DFT results

With HSE, we obtain for Pca2₁ Hf0.5Zr0.5O2 with 6.25% Nb on cation sites and 3.12% N on anion sites (stress-free, one quasi-random Hf15Zr15Nb2O62N2 cell, single domain, axis 1 the long one and 3 along the polarization as counted from fluorite) (remark: not checked against measurements) a piezoelectric coefficient d33 of -1.4 pm/V, a piezoelectric coefficient d31 of -5.8 pm/V, a piezoelectric coefficient d32 of -2.3 pm/V, a piezoelectric coefficient d15 of -5.1 pm/V, a piezoelectric coefficient d24 of 7.4 pm/V and an effective thin-film piezoelectric constant d33,f, clamped in plane, along c of -3.50 pm/V. With r2SCAN + T-matrix and Boltzmann transport, we obtain for Ge on B's site in cubic BAs (space group F-43m) (charge +1, no free-carrier scattering, 1e20 defects/cm³) (remark: this method missed its lab check on dopants that give free carriers) a mean inverse phonon lifetime at 1.5 THz from the defect mass difference alone of 0.17 ns⁻¹, a mean inverse phonon lifetime at 2 THz from the defect mass difference alone of 0.64 ns⁻¹, a mean inverse phonon lifetime at 3 THz from the defect mass difference alone of 5.7 ns⁻¹, a mean inverse phonon lifetime at 4 THz from the defect mass difference alone of 42 ns⁻¹, a mean inverse phonon lifetime at 6 THz from the defect mass difference alone of 24 ns⁻¹ and a mean inverse phonon lifetime at 8 THz from the defect mass difference alone of 16 ns⁻¹. With PBEsol ΔSCF on r2SCAN+rVV10 geometries, we obtain for a C atom (bonded to O and Co, and to 3 Mo of the surface; one of 2 alike) of intact adsorbed CoCp(CO)2 on bare (110)-oriented molybdenum surface (coverage 0.89 per nm²) (remark: its lab check passed, but had no case like this) a C 1s core-level binding energy (CLBE, Fermi-level reference, aligned to one measured peak) of 284.91 eV. With PBEsol + Boltzmann transport with a constant mean free path, we obtain for SrNiGe2 (space group Cmcm, orthorhombic) (r2SCAN structure, axes c < a < b) (remark: the same calculation in r2SCAN missed its lab check; a component's sign depends on the scattering that is assumed; so anisotropic that a polycrystal's value can lie far from the mean) an ordinary low-field Hall coefficient R_H for B ∥ a at 295 K (negative for electrons) of 2.99 ×10⁻¹⁰ m³/C, a weak-field ordinary Hall coefficient at 295 K with the magnetic field along the b axis of -0.124 ×10⁻¹⁰ m³/C, an initial slope dρ_H/dB of the ordinary Hall resistivity at 295 K for B ∥ c (negative if electron-like) of 0.791 ×10⁻¹⁰ m³/C and an ordinary Hall coefficient R_0 in the weak-field limit at 295 K, averaged over directions (negative for electron-like carriers) of 1.22 ×10⁻¹⁰ m³/C. With RPBE//r2SCAN+rVV10, we obtain for the etch step *Re + *Cl → ReCl(g) (the Re is an adatom, and takes Cl from the terrace) on Cl-covered Re(0001) (1.0 Cl atoms per nm² on the terrace) (1.05 nm² cell) (remark: not checked against measurements; the open-shell product is less sure) a ΔE_rxn including desorption of the products of 5.50 eV and a ΔE_des of the gaseous product of 6.14 eV. With DD-PBE0, we obtain for interstitial H in amorphous In-Ga-Zn oxide (In:Ga:Zn = 2:1:1) (171-atom sample no. 3) (remark: a learned potential made the glass; the activation energy is too high, to judge by measurements; the highest saddle's energy is only estimated) a long-range migration enthalpy E_m from the ground-state site, q = +1 of 1.55 eV. Calculations on a Zn atom (bonded to 5 O; 3.81 Å from the defect) at interstitial H (charge -1; as a hydroxyl; nearest metals In at 2.3 Å, In at 2.5 Å, Zn at 2.5 Å, In at 2.6 Å and In at 2.8 Å) in non-crystalline In–Ga–Zn oxide with [In]:[Ga]:[Zn] = 4:2:3 with HSE06 on r2SCAN geometries (remark: such values missed their lab check; a learned potential made the glass; metals trap two of the electrons, and in HSE06 such forms are almost never as stable as charge +1) yield a zinc-67 quadrupolar coupling C_Q of -16.0 MHz. Calculations on the gas-phase dissociative electron attachment e⁻ + Rh(CO)(N2) → Rh(N2)⁻ + CO with PBE0-D3(BJ)//ωB97X-D3(BJ) (remark: not checked against measurements) yield a thermochemical reaction threshold ΔE(0 K) of 1.31 eV. Calculations on wurtzite AlN co-doped with Ca (8.33% of cation sites) and Sn (8.33% of cation sites) (stress-free, one quasi-random Al40Ca4Sn4N48 cell) with DFT-LDA yield a piezoelectrically stiffened longitudinal sound velocity along the c axis of 9.44 km/s. With transition-state theory on optB88-vdW//r2SCAN+rVV10 (no better than guessing on published processes), we obtain for the initial uptake of pentakis(dimethylamido)tantalum after the inhibitor (dimethylamino)trimethylsilane (100 Pa; a full layer wherever it stays) on Cu(111) (bare) versus SiOCH, represented by methylated amorphous SiO2 with 2.8 Si–CH3 and 1.4 OH per nm² (precursor at 10 Pa) (remark: r2SCAN+rVV10 missed its lab check on sticking probabilities; first steps on ideal surfaces, not a film's selectivity; one patch of a glass that a learned potential made; the slab may have a lower form; this approach missed its lab check on selectivity; uptake on Cu(111) may be too high) a base-10 logarithm of the uptake rate on Cu(111) relative to SiOCH at 150 °C of 3.8, a base-10 logarithm of the uptake rate on Cu(111) relative to SiOCH at 250 °C of 4.1 and a base-10 logarithm of the uptake rate on Cu(111) relative to SiOCH at 350 °C of 4.0. With r2SCAN+rVV10, we obtain for CO on the bare (111) surface of bixbyite Y2O3 (coverage 0.52 per nm², intact) an adsorption energy, negative when adsorption is favourable of -0.50 eV. With r2SCAN on PBEsol geometries, we obtain for amorphous Ir65O35 (melt-quenched) (remark: its elements have begun to separate, so it may depend on the cell's size; a learned potential made the glass) an approximate relative weight of Ir states in the projected DOS at E_F of 88 % and an approximate relative weight of O states in the projected DOS at E_F of 12 %. Calculations on the etch step (*N)2(*NH)SiF + HF(g) → (*N)2SiF2···*NH2 (HF adding across the Si-N back bond (to *NH); biaxially strained by +4%) on β-Si3N4(0001) (NH2: 6.0 nm⁻², NH: 6.0 nm⁻²) (1.62 nm² cell) with r2SCAN+rVV10 yield a product Si-F bond length (new bond) of 1.71 Å and a product N-H bond length (new bond) of 1.03 Å. With scalar-relativistic r2SCAN, we obtain for a two-atom system of uncharged C and Hg in free space (lowest electronic state found, the interaction energy over the bare nuclei's repulsion) (remark: not checked against measurements) a Coulomb screening function at an internuclear distance of 0.5 Å of 0.0558, a Coulomb screening function at an internuclear distance of 0.6 Å of 0.0377, a Coulomb screening function at an internuclear distance of 0.7 Å of 0.0252, a Coulomb screening function at an internuclear distance of 0.8 Å of 0.0169, a Coulomb screening function at an internuclear distance of 0.9 Å of 0.0115 and a Coulomb screening function at an internuclear distance of 1 Å of 0.00787. Calculations on the reaction SiMe3(NMe2) → SiMe3* + NMe2* (SiMe3(NMe2) = (dimethylamino)trimethylsilane) on a-Al2O3 surface covered with fluorine at 7.2 atoms/nm² (1.11 nm² cell, gas at 10 Pa) with transition-state theory on rev-vdW-DF2//r2SCAN+rVV10 (remark: this method missed its lab check on sticking probabilities; one patch of a glass that a learned potential made; the slab has a lower form; with estimated vibrations) yield a log10 of the first-order rate constant for reaction of the adsorbed species, in s⁻¹, at 250 °C of -6.7. Calculations on one extra H2O molecule (intact or dissociated into two OH groups) in a-InGaZnO4 (cooling rate 3 K/ps) (at a site beside a void where it rests at charge 0 as two hydroxyls, with O bonded to Ga at 1.90 Å, In at 2.29 Å, and O bonded to Ga at 1.99 Å, Ga at 2.05 Å, Zn at 2.21 Å) with r²SCAN (remark: a learned potential made the glass; not checked against measurements, and a related check on crystals missed; one site in one model) yield a reaction energy for dissociation of the molecule into two hydroxyls of -0.51 eV. Calculations on slip by 1/2[1-11] on (110) in V (space group Im-3m) with PBEsol on r2SCAN geometries (remark: not checked against measurements) yield a γ_usf with in-plane atomic positions held fixed and relaxation along the plane normal of 746 mJ/m². Calculations on the aqueous cleavage of the Si-O bond of Si(OH)2-O in the ring Si(OH)2O(SiH2O)2 (a cluster model of strained SiO2) by F⁻ (3 further explicit waters, etchant at 1 mol/L, associative path) with r2SCAN-D4/SMD//B3LYP-D4 (remark: this method missed its lab check; the change with temperature is unreliable) yield a log10 of the Eyring rate constant per bond (s⁻¹) at 80 °C and 1 M etchant of 5.9. With r²SCAN, we obtain for O at an interstitial site of the Σ5 (210)[001] symmetrical tilt boundary in CsCl-structured RuAl (one solute atom per 1.19 nm²) (remark: not checked against measurements; the host has moments that may be an artifact) a Rice-Wang embrittlement energy per solute atom, signed negative for embrittlers and positive for cohesion enhancers, solute not redistributed after cleavage of -1.52 eV, a change in work of separation per unit area (solute left in its as-cleaved position) of -0.20 J/m^2 and an interstitial-solute surface segregation energy, bulk RuAl reference, as-cleaved solute position (negative for favorable segregation) of -2.25 eV. Calculations on the gas-phase DEA reaction InH2I + e⁻ → InHI + H⁻ with B2GP-PLYP-D3(BJ)//ωB97X-D3(BJ) (remark: not checked against measurements) yield a thermochemical reaction threshold ΔE(0 K) of 2.25 eV. With r²SCAN, we obtain for GaN:Se (P6₃mc) with [Se] = 9.2×10²⁰ cm⁻³ (2.08% of N sites) (periodic array of neutral dopants, at the undoped r2SCAN lattice, no spin-orbit coupling) (remark: not checked against measurements) a Fermi level relative to the conduction band minimum in the rigid-band model of the undoped host with the same number of electrons of 1.173 eV and a rigid-band DOS at E_F of the host at the same n-type carrier concentration of 1.7e+21 per eV per cm³. With GGA-PBEsol, we obtain for a fully strained (unrelaxed in-plane) epitaxial Ta layer on V(100) (remark: the same calculation in r2SCAN+rVV10 missed its lab check on wetting) an energy per atom to add ML 1, referenced to strain-free bulk metal (negative if wetting) of 0.04 eV, a formation energy per atom of monolayer 2 relative to the unstrained bulk metal of 0.38 eV, a formation energy per atom of monolayer 3 relative to the unstrained bulk metal of 0.23 eV, a Δγ = (E_ML/sub − E_sub − N E_bulk)/A of 0.08 J/m^2, a per-atom atomization energy of the first adsorbed monolayer, to free atoms and the bare substrate of 8.89 eV and a burial energy per atom of the first monolayer, below the substrate's top layer of 0.43 eV. Calculations on boron nitride (BN) (space group P6_3/mmc, hexagonal) (layered hexagonal structure, in tension along [0001], other stresses relaxed) with r2SCAN+rVV10 yield a stored elastic energy at 15% elongation of 12.8 meV per atom, a stored elastic energy at 17.5% elongation of 15.8 meV per atom and a stored elastic energy at 20% elongation of 18.8 meV per atom. Calculations on ZrO2:(Ga,Nb) in the polar Pca2₁ phase, on 3.12% and 3.12% of cation sites respectively (stress-free, one quasi-random Zr30GaNbO64 cell, lowest unconstrained path found for polarization reversal in 32 formula units) with r2SCAN+rVV10 (remark: not checked against measurements) yield an activation barrier for ferroelectric switching of 21.2 meV per formula unit. Calculations on Y-doped polar orthorhombic (Pca2_1) Hf0.5Zr0.5O2 with Y on 6.25% of cation sites, compensating vacancies on 1.56% and uncompensated vacancies on 1.56% of the O sites (stress-free, one quasi-random Hf15Zr15Y2O62 cell) with r²SCAN (remark: not checked against measurements) yield a bulk modulus (Voigt–Reuss–Hill average) of 204 GPa and a Hill shear modulus, G_H of 100 GPa. Calculations on the reaction Si3H8* + Cl* → SiH3SiH2SiH2* + HCl* on Si-terminated C54-TiSi2(111) precovered with 10.3 Cl per nm² (1.36 nm² cell) with harmonic transition-state theory on RPBE//rev-vdW-DF2 (remark: the surface itself rearranges; the layer rearranges into a lower form than its reference; an adsorbed state may be short-lived; the layer has a lower arrangement that the search missed; the barrier may be too high, as the path starts above the reactants' lowest state; may include a further rebuilding of the surface) yield a log10 of the reverse reaction rate per site in s⁻¹ at unit coverages and 300 °C of -9.1. Calculations on a surface Ta atom (bonded to 5 N and H, and to C of the adsorbate; 0.7 Å below the adsorbate-free surface's top heavy atom) beside intact adsorbed SiMe3(NHSiMe3) on distorted, bare (100) slab of cubic TaN (coverage 0.65 per nm²) with PBEsol ΔSCF on r2SCAN+rVV10 geometries (remark: its lab check passed, but had no case like this; the thin slab distorts; the surface is metastable, as it has a lower form; the slab is probably too thin, so it may be 0.4 eV off; its calibration, in a metal, may not carry over; at best metastable, as a reacted form is lower) yield a Ta 4f7/2 core-level binding energy (CLBE, Fermi-level reference, aligned to one measured peak) of 23.71 eV. With transition-state theory on r2SCAN+rVV10, we obtain for one Ar atom in ZrO2 (amorphous) (remark: not checked against measurements; a learned potential made the glass; uncertain by an order of magnitude or more; a real film may be far more permeable; in some cells a lower path may be missing, or what the saddle joins is unconfirmed, or the barrier is only a lower bound for its path) a log10 permeability in mol/(m s Pa) at 25 °C (dilute-gas limit, median of 5 cells) of -104.1, a log10 permeability in mol/(m s Pa) at 200 °C (dilute-gas limit, median of 5 cells) of -71.0 and a log10 permeability in mol/(m s Pa) at 400 °C (dilute-gas limit, median of 5 cells) of -54.2. With transition-state theory on RPBE//r2SCAN+rVV10, we obtain for the reaction P (adatom) + Si (top layer) → P (top layer) + Si (adatom) (an adatom's exchange into the top layer) on clean Si(001)-2×1, strained by −1.5% in its plane (2.29 nm² cell) (remark: not checked against measurements) a log₁₀ of the first-order rate constant for barrier crossing at 400 °C, in s⁻¹ of 5.8, a log₁₀ of the first-order rate constant for barrier crossing at 600 °C, in s⁻¹ of 7.5, a log₁₀ of the first-order rate constant for barrier crossing at 800 °C, in s⁻¹ of 8.6 and a log₁₀ of the first-order rate constant for barrier crossing at 1000 °C, in s⁻¹ of 9.3. With r2SCAN+rVV10, we obtain for barium-doped Hf0.5Zr0.5O2 in the polar Pca2_1 phase, Ba on 6.25% of cation sites with compensating V_O on 3.12% of O sites ((001) film at +2% biaxial strain, one quasi-random Hf15Zr15Ba2O62 cell) a mean BEC of Ba of 2.83 e, a mean BEC of Hf of 5.22 e, a mean BEC of Zr of 5.26 e and a mean BEC of O of -2.63 e. With LDA on r2SCAN+rVV10 geometries, we obtain for a shorted capacitor of polar (Pca21) Hf0.5Zr0.5O2 (001) between Ti-ended TiN(111) electrodes (8 cation planes thick, ordered alloy, rock-salt TiN strained to fit the film, abrupt single-domain model, polarization counted from cubic fluorite, with 1 O removed for each outermost cation at its top interface, polarized toward the top interface) (remark: not checked against measurements; a band edge is near the Fermi level in r2SCAN+rVV10, so carriers may spill into the film) an out-of-plane electric field E_film (negative if opposed to the polarization P) of -2.7 MV/cm. Calculations on the band of the Si-H stretch of SiH bonded to two Cl and O (one mode per cell) at the reacting site before the step O-SiHCl2* + H2O → O-SiHCl(OH)* + HCl (earlier: SiHCl3 binds at O-H and loses Cl as HCl) on amorphous SiO2 with 4.1 OH per nm² (1.5 nm² cell) with GGA-PBEsol (remark: one small patch, and a learned potential made the glass) yield an average length of the stretching bonds of 1.478 Å.